Simulation summary

LaAu4In in F-43m; PBEsol; volume 20.6 Å³/atom
CsMgH₂F in P4/mmm, #123; r2SCAN; lowest optical phonon at the zone centre (negative if imaginary) 160.7 cm⁻¹; mean electronic relative permittivity 3.194; long-wavelength refractive index (mean over directions) 1.787; birefringence (extraordinary less ordinary index) -0.062
2H-YCuO₂ in P6₃/mmc, #194, -0.5% (0001) biaxial strain; r²SCAN+rVV10; volume 15.1 Å³/atom
MnSnF6 in R-3; HSE06+BSE (remark: not the ground state); binding energy of the lowest direct exciton 1.252 eV
In₅N₂As₃ in Imm2, #44; PBEsol; volume 22.2 Å³/atom
KAgZrF₆ in P312, #149, at p = 5 GPa; r2SCAN; calculated band gap 3.68 eV
Ni₅Ag in P4/mmm, #123; PBEsol; transverse speed of sound in a polycrystal 2.891 km/s; elastic Debye temperature 427.6 K
La₂Ag₂O₅ in C2/m, #12, -1.5% (100) biaxial strain; PBEsol; volume 14.6 Å³/atom
SrAgBi in P63mc, on the lattice of CaAgBi; r2SCAN; lowest optical phonon at the zone centre (negative if imaginary) 63.15 cm⁻¹
FeB-type TiSi, +1% (001) biaxial strain; r2SCAN; volume 15.0 Å³/atom
Y₂ZnSi in Amm2, #38; PBEsol (remark: without LO-TO splitting); top optical phonon 292 cm-1
V₄C₃ in C2/m, #12; r2SCAN (remark: doubtful: two programs disagree under PBEsol); energy of formation -0.59 eV/atom
ordered RbMgAs₀.₅Sb₀.₅ in P4mm, #99; PET-OMat-S (machine-learned potential); shear modulus (Hill average) 13.71 GPa; Young's modulus (Hill average) 33.64 GPa; elastic constant C11 49.98 GPa; elastic constant C12 8.78 GPa; elastic constant C13 11.76 GPa; elastic constant C33 26.70 GPa
HfVAl₂ in P4/mmm, #123; HSE06; bulk modulus 130 GPa
B₃N₂P in I4̄m2, #119; GAM; elastic constant C33 571.0 GPa; elastic constant C44 292.8 GPa; Poisson's ratio (Hill average) 0.121; Vickers hardness (empirical estimate) 38.68 GPa; longitudinal speed of sound in a polycrystal 13.45 km/s; transverse speed of sound in a polycrystal 8.831 km/s
BaCaLaNbO6 in I-4; BEEF-vdW; volume 15.6 Å³/atom
SrAl2O4 in Pnma, on the lattice of CaAl2O4; r²SCAN+D3(BJ); static permittivity 9.6
Ta₃RuN₄ in P3̄m1, #164; PET-MAD-S 1.6 (machine-learned potential); bulk modulus 299 GPa
TiIrRhPb in I4̄m2, #119; r²SCAN+SOC; energy of formation -0.39 eV/atom
ordered ScTe₀.₅S₀.₅ in P6₃/mmc, #194; PBEsol; phonon-limited resistivity at 300 K 28.3 μΩ cm
CdSnAs₂ in P4̄m2, #115, +1.2% (001) biaxial strain; mBEEF; volume 28.8 Å³/atom
KLiMgO₂ in C2/m, #12; vdW-DF-cx (remark: doubtful); hole mass (harmonic mean over directions) 2.801 m_e
PbMg₅Se₆ in C2/m, #12; HSE03; calculated band gap 2.14 eV
ordered Ta₀.₅Nb₂.₅N₅ in Cm, #8; PBEsol (remark: doubtful); static permittivity 59.0